NaAuSn (Pnma, #62), crystal structure from r2SCAN, cell edges b, a, c in order of increasing length | r2SCAN + spin-orbit coupling + Boltzmann transport with a constant mean free path (remark: the same calculation in r2SCAN missed its lab check) | normal Hall coefficient at 295 K (low field along a, negative for n-type conduction) 1.83 ×10⁻¹⁰ m³/C | ordinary R_H at 295 K (H ∥ b, low-field limit, negative if electron-like) -5.84 ×10⁻¹⁰ m³/C | R_H (ordinary, B → 0, B ∥ c, T = 295 K, negative if electron-like) -3.29 ×10⁻¹⁰ m³/C | orientation-averaged normal Hall coefficient at 295 K (low field, negative for n-type conduction) -2.43 ×10⁻¹⁰ m³/C
amorphous In-Ga-Zn oxide (In:Ga:Zn = 4:2:3), In atom (bonded to 6 O; 2.58 Å from the defect) at interstitial H (charge +1; as a hydroxyl; nearest metals Zn at 2.2 Å, Zn at 2.6 Å, In at 2.6 Å, In at 2.7 Å and In at 2.8 Å) | r²SCAN (remark: not checked against measurements; a learned potential made the glass; without the cell's charged background, about 0.2 eV higher per unit of positive charge; with the core hole its sign may differ) | In 1s BE shift (initial state only) vs. mean In BE of the defect-free film 0.03 eV | initial-state ΔBE(In 1s) vs. the same atom without the defect 0.10 eV
(0001) face of wurtzite-structure ZnO after hydroxylation, carrying 5.6 OH bridges per nm², C atom (in C2H5S; bonded to 2 H, C and S) of reacted EtSH (split into C2H5S (on Zn) and H (on O)), coverage 0.92 × 10¹⁴ cm⁻² | r2SCAN+rVV10 (remark: the slab has an unscreened polarization field; other products may be lower) | C–H bond length 1.09 angstrom | C-C bond distance 1.52 angstrom | C–S bond length 1.83 angstrom | height h above the top non-H atom of the adsorbate-free slab 2.2 angstrom
CH3C(a) → CH2C(a) + H(a) on Al3Sc(111)-Al/Sc | optB88-vdW//rev-vdW-DF2 (remark: the same calculation in rev-vdW-DF2 missed its lab check) | forward activation barrier from the adsorbed reactant 0.65 eV
polar orthorhombic Hf0.5Zr0.5O2 (space group 29) with cation-site Sc at 6.25% and compensating O vacancies on 1.56% of the O sublattice, (111) thin film, in-plane biaxial strain +1%, one Hf15Zr15Sc2O63 quasirandom supercell, homogeneous ferroelectric switching with the path passing through the tetragonal polymorph | LDA (remark: the same calculation in r2SCAN+rVV10 missed its lab check; real films switch at far lower fields) | E_c,int from the path's maximum slope, forward direction 10.4 MV/cm | intrinsic switching field from the maximum slope of the energy path, backward 10.2 MV/cm
CH2CCHCCH adsorbed on Mo(110) | detailed balance with unit sticking on RPBE//rev-vdW-DF2 (remark: the same calculation in rev-vdW-DF2 missed its lab check on binding energies) | log10(k_d/s⁻¹) for desorption at 200 °C -27.6 | log10(k_d/s⁻¹) for desorption at 300 °C -19.2 | log10(k_d/s⁻¹) for desorption at 400 °C -13.4
otherwise H-covered Si(110), band of the Si-H stretch of SiH bonded to three Si (one mode per cell) at the reacting site after the step SiH2Cl2(g) → SiHCl2* + H* (at two bonded surface atoms (bare Ge and bare Ge)), 1.3 nm² cell | PBEsol (remark: the product may have lower forms) | d_avg of the bonds involved in the stretching mode 1.506 angstrom
MoF2Cl2 + F⁻ channel of DEA to gaseous MoF3Cl2 | ωB97M-V//ωB97X-D3(BJ) (remark: not checked against measurements) | thermochemical threshold at 0 K 0.26 eV
gaseous Ru(OMe)⁻, quintet, anion of: methoxoruthenium | ωB97X-D3(BJ) (remark: a ground state's spin is unsure) | Ru–O distance 2.005 angstrom
gaseous MeSO3H⁻, doublet, in loosely held pieces, anion of: methanesulfonic acid | ωB97X-D3(BJ) | S Hirshfeld charge 0.21 e | Hirshfeld atomic spin population of sulfur 0.00
AlP (F-43m, #216), tin replacing phosphorus at the intrinsic stacking fault on the (111) plane, charge q = -1, vs. the same site in the bulk on the polar fault's lower-energy side | PBEsol on rescaled r2SCAN geometries (VASP) (remark: not checked against measurements; uncertain by about 0.005 eV from the potential step across the fault) | site energy at 0.4 Å from the fault center toward the anion face (hexagonal stacking) -0.016 eV | segregation energy in a hexagonally stacked layer 2.8 Å from the fault centre towards the cation face 0.031 eV | relative energy of the site in a cubic-stacked layer 3.6 Å from the fault centre towards the anion-terminated face -0.018 eV
an isolated pair of neutral O and Si atoms, lowest electronic state found, relative to the separate atoms | scalar-relativistic r2SCAN (remark: not checked against measurements) | pair interaction energy at an interatomic distance of 0.35 Å 786.4 eV | pair interaction energy at an interatomic distance of 0.4 Å 553.8 eV | pair interaction energy at an interatomic distance of 0.45 Å 400.7 eV | pair interaction energy at an interatomic distance of 0.5 Å 297.9 eV | pair interaction energy at an interatomic distance of 0.6 Å 177.4 eV | pair interaction energy at an interatomic distance of 0.7 Å 113.6 eV
aqueous reaction of H3PO4 with Si(OH)2F–NHSiH3 (a molecular model of silicon nitride) to cleave the Si–N linkage, associative pathway, 3 additional explicit waters, etchant concentration 1 mol/L | LC-ωPBE-D3(BJ)/SMD//B3LYP-D4 (remark: this method missed its lab check; ωB97M-V's Si-N barriers are far below those from measured etch rates) | maximum Gibbs energy rise from the reactants or any minimum to a later transition state at 25 °C 30.9 kJ mol⁻¹ | log10 of the Eyring rate constant per bond (s⁻¹) at 25 °C and 1 M etchant 7.4
MgO, substitutional Ti impurity at the Mg site (Ti_Mg) | r2SCAN with HSE06 band edges (remark: less sure for a partly filled d or f shell; the host's gap may be too narrow; this method missed its lab check) | (+2/+1) double donor level above the valence band 3.40 eV | (+2/+1) double donor level below the conduction band 3.14 eV | (+1/0) donor level above the valence band 5.00 eV | donor ionization energy (+1/0) 1.54 eV
gaseous InCl3(CO), name: carbonyltrichloroindium | CCSD(T)//ωB97X-D3(BJ) (remark: not checked against measurements) | IP_vert 11.60 eV | adiabatic IP 10.72 eV | electron affinity (vertical) 0.53 eV
amorphous SiO2 surface bearing 4.1 OH groups per nm², reaction O-[C4H12NSi]* + TiCl4 → O-TiCl3* + [C4H12NSi]Cl at a full inhibitor layer of bis(dimethylamino)dimethylsilane (bound by SiMe2(NMe2)2 + H* → SiC4H12N* + C2H7N; 2.1 per nm²), less one molecule per cell,, supercell area of 1.45 nm² | r2SCAN+rVV10 (remark: not checked against measurements; one patch of a glass that a learned potential made; the reference layer relaxed to a lower form; the slab has a lower form) | E_TS − E(separated reactants) 1.27 eV | activation barrier from the adsorbed state 1.82 eV | energy of the adsorbed products relative to the separated reactants 0.09 eV | energy of the separated products relative to the separated reactants 0.44 eV
B33 ZrAl, single-crystalline, (010) top surface, in-plane current with I ⟂ [100], specularity parameter p = 0 at all surfaces | r2SCAN + a Boltzmann size-effect model (remark: not checked against measurements; its bulk resistivity comes from a calculation that missed its lab check) | ρ_film (5 nm, 295 K) 55.1 μΩ-cm | ρ_film (10 nm, 295 K) 48.7 μΩ-cm | ρ_film (20 nm, 295 K) 45.4 μΩ-cm
B in place of one Cu atom in the top plane of the Cu(111) surface | rev-vdW-DF2 (remark: this method missed its lab check on pure metals) | ΔE for host + BH3(g) → host with B in place of one Cu + 3/2 H2(g) + Cu(s) 0.44 eV | segregation energy relative to the equivalent site 4.1 Å below the surface (negative if this site is favored) -0.28 eV
beta-ZrNiH (Cmcm, #63), after r2SCAN structural relaxation, unit cell with a < c < b | r2SCAN + Boltzmann transport with a constant mean free path (remark: this method missed its lab check; the bands' parts of the mean Hall coefficient nearly cancel, so unequal scattering could change even its sign; so anisotropic that a polycrystal's value can lie far from the mean) | normal Hall coefficient at 295 K (low field along a, negative for n-type conduction) -0.336 ×10⁻¹⁰ m³/C | ordinary R_H at 295 K (H ∥ b, low-field limit, negative if electron-like) 0.293 ×10⁻¹⁰ m³/C | R_H (ordinary, B → 0, B ∥ c, T = 295 K, negative if electron-like) 1.94 ×10⁻¹⁰ m³/C | orientation-averaged normal Hall coefficient at 295 K (low field, negative for n-type conduction) 0.632 ×10⁻¹⁰ m³/C
hydroxylated monoclinic HfO2(-111) surface (2.3 terminal OH/nm², 2.3 bridging OH/nm²), C atom (bonded to H and 2 C; one of 4 alike) of intact adsorbed benzotriazole, coverage 0.76 × 10¹⁴ cm⁻² | r2SCAN on r2SCAN+rVV10 geometries | Bader atomic charge q(C) in the electronic ground state 0.09 e | final-state Bader charge of C, including the core-hole charge -1.23 e | ΔN_Bader of the adsorbate (core-hole state minus ground state, overestimates charge transfer) 0.10 | highest minus lowest initial-state C 1s core-level shift (CLS) among like atoms 0.21 eV
6-layer stack of H-MoTe2 in AbA BcB CaC AbA BcB CaC stacking, stacking notation starts at the bottom, capitals mark anions | r2SCAN+rVV10 | out-of-plane distance between the interfacial atomic planes of layers 1 and 2 from the bottom 3.567 angstrom | out-of-plane distance between the interfacial atomic planes of layers 2 and 3 from the bottom 3.559 angstrom | out-of-plane distance between the interfacial atomic planes of layers 3 and 4 from the bottom 3.558 angstrom | out-of-plane distance between the interfacial atomic planes of layers 4 and 5 from the bottom 3.560 angstrom | out-of-plane distance between the interfacial atomic planes of layers 5 and 6 from the bottom 3.569 angstrom
gaseous HfEtCl2⁺, singlet, rearranged, cation of: dichloro(ethyl)hafnium | ωB97X-D3(BJ) | Hf Hirshfeld charge 0.97 e | Hirshfeld partial charge on each chlorine atom -0.07 e
H2O* → OH* + H* on Rh(111) already carrying 11.9 × 10¹⁴ O adatoms/cm², A = 1.01 nm² | rev-vdW-DF2 (remark: not checked against measurements) | ΔE_rxn (species adsorbed separately) 1.34 eV
thermal ALD of CoSi on Co/Si-terminated CoSi(100) from CoCp(CO)2, then SiH2I2, doses: 10 Pa for 2 s then 100 Pa for 10 s, with 5 s purges | a mean-field microkinetic model on rev-vdW-DF2 (worse than guessing on published processes) (remark: this model missed its lab check; growth from the precursor alone may be false; the model has no sink for the precursor's carbon, so any that stays limits growth; some by-products' volatility is assumed; no growth of CoSi, with solid SiC favoured; that may be false, as this functional puts deposition too far uphill; not yet steady) | net growth per cycle of cobalt at a deposition temperature of 300 °C 0.096 atoms/nm² | net growth per cycle of silicon at a deposition temperature of 300 °C 0.19 atoms/nm²